RuCuAl2 (P4/mmm)
functional: PET-OMat-S (machine-learned potential)
incompressibility: 154 GPa